With optB88-vdW, we obtain for ZrTiSi2 [Pmc21] a near-Fermi-level density of states (DOS, window half-width ≈ 0.2 eV) of 0.310 states/eV per atom.

Calculations on a (010) slab of PdNiSi$_{2}$ [Pmn2$_{1}$, orthorhombic] (5.4 Å slab) with vdW-DF2 yield a near-Fermi-level density of states (DOS, window half-width ≈ 0.2 eV) of 0.648 states/eV per atom.